Within HSE06, tetragonal BaCu$_{3}$Si (space group No. 129) is found to have a calculated bandgap of 0.00 eV. ScGaNb2O8 (space group P-1) (2 + 2 superlattice) was studied in HSE06, where its calculated bandgap equals 4.96 eV. Within HSE06, orthorhombic Bi$_{2}$Cs$_{2}$Pd (space group No. 63) is found to have a calculated bandgap of 1.01 eV. Within HSE06, orthorhombic FTl (space group No. 63) is found to have a calculated bandgap of 2.83 eV. orthorhombic CdHgOTe (space group No. 24) ((1,1) superlattice) was studied in HSE06, where its calculated bandgap equals 0.00 eV. Within N12-SX, trigonal SeSnTe (space group No. 156) ((1,1) superlattice) is found to have a calculated bandgap of 0.00 eV. Within MS0, orthorhombic GeO$_{4}$Si (space group No. 17) ((4,4) superlattice) is found to have a calculated bandgap of 4.63 eV. orthorhombic Mg$_{3}$S$_{2}$Se$_{2}$Zn (space group No. 35) ((1,1) superlattice) was studied in evGW@r2SCAN, where its calculated bandgap equals 4.48 eV. Within PBEsol, TaTi (space group P4/nmm) (4 + 4 superlattice) is found to have a calculated bandgap of 0.00 eV. Within r2SCAN+D3(BJ)-ATM, tetragonal CeO$_{4}$Sn (space group No. 129) ((2,2) superlattice) is found to have a calculated bandgap of 1.38 eV. monoclinic CoFe$_{3}$PdPt (space group No. 10) ((2,2) superlattice) was studied in vdW-DF2, where its calculated bandgap equals 0.00 eV. tetragonal Co$_{2}$CuFe$_{2}$Ga$_{2}$Ni (space group No. 115) was studied in PBEsol, where its calculated bandgap equals 0.00 eV. Within CAM-B3LYP, trigonal K$_{6}$OS$_{2}$ (space group No. 164) is found to have a calculated bandgap of 5.89 eV. Within TASK, YZn2AlGa (space group Pma2) (2 + 2 superlattice) is found to have a calculated bandgap of 0.00 eV. Within PBEsol+DMFT, tetragonal Co$_{2}$GeHfSi (space group No. 107) ((3,3) superlattice) is found to have a calculated bandgap of 0.00 eV. Within AM05, Lu4Sb2BiAs (space group R-3m) (1 + 1 superlattice) is found to have a calculated bandgap of 0.00 eV.